Simulation summary

Formula, Space group, System, Theory, Remark, Result
Ba4IrO6, R-3c, -, r2SCAN and HSE06, -, "ω_LO,max 534 cm^-1"
AgBS2, I-42d, at 300 K, r2SCAN, -, third-order anharmonic force in classically sampled thermal configurations as a percent of the harmonic force 17; percent of heat-carrying phonon scattering due to four-phonon processes 24; percentage of lattice thermal conductivity from wave-like tunnelling 11
CsAgBr2, Cmcm, n-type conduction, r2SCAN+SOC, -, Seebeck coefficient α for a doping density of 1e+18/cm³ at 600 K -444 uV/K; Seebeck coefficient α for a doping density of 1e+19/cm³ at 600 K -251 uV/K; Seebeck coefficient α for a doping density of 1e+20/cm³ at 600 K -92 uV/K
Sr2InGaO5, Cmc2_1, -, r2SCAN, -, "ω_LO,max 668 cm^-1"
AgSc(SO4)2, C2/m, p-type carriers, HSE06+SOC, -, Seebeck coefficient α for a doping density of 1e+18/cm³ at 300 K 732 uV/K; Seebeck coefficient α for a doping density of 1e+19/cm³ at 300 K 534 uV/K; Seebeck coefficient α for a doping density of 1e+20/cm³ at 300 K 337 uV/K; Seebeck coefficient α for a doping density of 1e+21/cm³ at 300 K 144 uV/K
PtInF6, P-1, -, r2SCAN and HSE06, -, ε_∞ 2.69; ε_0 − ε_∞ 3.07; RI 1.64; linear birefringence 0.073; normal-incidence reflectance below the band gap 0.059; α_e 9.53 Å³ per formula unit
Ba2TbSbO6, Fm-3m, holes, HSE06, -, maximum power factor per unit relaxation time (PF/τ) at 300 K 34 ×10¹⁰ W/(m K² s); maximum power factor per unit relaxation time (PF/τ) at 600 K 59 ×10¹⁰ W/(m K² s); maximum power factor per unit relaxation time (PF/τ) at 900 K 69 ×10¹⁰ W/(m K² s)
AlGeS, R-3m, -, r2SCAN+rVV10, -, "largest phonon frequency in the Brillouin zone 439 cm^-1; mean vibrational frequency 244 cm^-1; equivalent Debye temperature for the first phonon frequency moment 468 K; maximum phonon gap 6 cm^-1; vibrational zero-point energy 45.4 meV per atom; constant-volume specific heat (Cv, 298 K) 0.497 J/g·K"
Ca2HfO4, Pbca, -, r2SCAN, -, ε_s 17.9
Cr2S3 (chromium sesquisulfide), P2_1/m, -, r2SCAN, -, mean phonon frequency ⟨ω⟩ for Cr atoms 226 cm^-1; mean phonon frequency ⟨ω⟩ for S atoms 271 cm^-1
Sm2SnS5, Pbam, -, r2SCAN, -, mean phonon frequency ⟨ω⟩ for Sm atoms 108 cm^-1; mean phonon frequency ⟨ω⟩ for Sn atoms 135 cm^-1; mean phonon frequency ⟨ω⟩ for S atoms 236 cm^-1
rock-salt dysprosium antimonide, -, n-type conduction, r2SCAN+SOC, "The undoped crystal's own electrons and holes change the coefficient by 10 μV/K or more up to 10²⁰ per cm³ at 300 K, up to 10²¹ at 600 K and up to 10²¹ at 900 K, and the second set's often at heavier doping and lower temperature too. Those values hang on the overlap, and on giving electrons and holes the same relaxation time. r2SCAN can close a real gap. In the DFT code and without spin-orbit coupling, HSE06 gives these bands no gap", Seebeck coefficient α for a doping density of 1e+18/cm³ at 900 K -18 uV/K; Seebeck coefficient α for a doping density of 1e+19/cm³ at 900 K -18 uV/K; Seebeck coefficient α for a doping density of 1e+20/cm³ at 900 K -20 uV/K; Seebeck coefficient α for a doping density of 1e+21/cm³ at 900 K -28 uV/K
La2CuRhO6, R-3, at 300 K, r2SCAN, -, third-order anharmonic force in classically sampled thermal configurations as a percent of the harmonic force 17; percent of heat-carrying phonon scattering due to four-phonon processes 23; percentage of lattice thermal conductivity from wave-like tunnelling 25
Li2PO2N, Cmc21, -, r2SCAN, -, "RMS atomic displacement (O, a axis, 298 K) 0.077 Å; square root of the b-axis mean-square displacement of O at 298 K 0.081 Å; square root of the c-axis mean-square displacement (MSD) of O at 298 K 0.085 Å; RMS atomic displacement (N, a axis, 298 K) 0.093 Å; square root of the b-axis mean-square displacement of N at 298 K 0.067 Å; square root of the c-axis mean-square displacement (MSD) of N at 298 K 0.059 Å"
BiInAl2S6, C2/c, n-type conduction, HSE06+SOC, -, Seebeck coefficient α for a doping density of 1e+18/cm³ at 300 K -536 uV/K; Seebeck coefficient α for a doping density of 1e+19/cm³ at 300 K -340 uV/K; Seebeck coefficient α for a doping density of 1e+20/cm³ at 300 K -158 uV/K; Seebeck coefficient α for a doping density of 1e+21/cm³ at 300 K -40 uV/K
BeZnGe2As4, I-42m, at 600 K, r2SCAN, -, cutoff frequency for 50% of the phonon heat transport in 100 nm grains 73 cm^-1; cutoff frequency for 90% of the phonon heat transport in 100 nm grains 148 cm^-1
BaMgSi, Pnma, electrons, HSE06+SOC, -, maximum power factor per unit relaxation time (PF/τ) at 300 K 6.9 ×10¹⁰ W/(m K² s); maximum power factor per unit relaxation time (PF/τ) at 600 K 24 ×10¹⁰ W/(m K² s); maximum power factor per unit relaxation time (PF/τ) at 900 K 43 ×10¹⁰ W/(m K² s)
Bi2Fe2O7, Fd-3m, -, r2SCAN+U, -, m(Fe) 3.61 Bohr magnetons
Ca2GeB2O7, P-42_1m, -, r2SCAN, -, largest phonon frequency in the Brillouin zone 1309 cm^-1; highest LO phonon frequency at Γ 1308 cm^-1; mean vibrational frequency 496 cm^-1; equivalent Debye temperature for the first phonon frequency moment 951 K; maximum phonon gap 102 cm^-1; vibrational zero-point energy 92.2 meV per atom
lautite (CuAsS), Pnma, -, r2SCAN+SOC, "The undoped crystal's own electrons and holes change the coefficient by 10 μV/K or more up to 10¹⁹ per cm³ at 300 K, up to 10²⁰ at 600 K and up to 10²⁰ at 900 K, and the second set's often at heavier doping and lower temperature too. Those values, of which some even have their sign reversed, hang on the overlap, and on giving electrons and holes the same relaxation time. r2SCAN can close a real gap. HSE06 gives these bands a gap of 0.57 eV", "intrinsic charge-carrier density (n_i, 300 K) 9.2e+18 cm⁻³; intrinsic charge-carrier density (n_i, 600 K) 3.5e+19 cm⁻³; intrinsic charge-carrier density (n_i, 900 K) 8e+19 cm⁻³"
tetragonal zirconium oxysulfide, P4/nmm, -, r2SCAN, -, largest phonon frequency in the Brillouin zone 647 cm^-1; highest LO phonon frequency at Γ 642 cm^-1; mean vibrational frequency 315 cm^-1; equivalent Debye temperature for the first phonon frequency moment 604 K; maximum phonon gap 0 cm^-1; vibrational zero-point energy 58.5 meV per atom
SrRh2(P2O7)2, P-1, n-type conduction, HSE06+SOC, -, Seebeck coefficient α for a doping density of 1e+18/cm³ at 600 K -721 uV/K; Seebeck coefficient α for a doping density of 1e+19/cm³ at 600 K -523 uV/K; Seebeck coefficient α for a doping density of 1e+20/cm³ at 600 K -327 uV/K; Seebeck coefficient α for a doping density of 1e+21/cm³ at 600 K -142 uV/K
La3FeInS7, P6_3, at 300 K, r2SCAN, -, third-order anharmonic force in classically sampled thermal configurations as a percent of the harmonic force 19; percent of heat-carrying phonon scattering due to four-phonon processes 8; percentage of lattice thermal conductivity from wave-like tunnelling 32
Rb3V2Br9, P6_3/mmc, -, r2SCAN+U+rVV10 and HSE06, -, "ω_LO,max 301 cm^-1"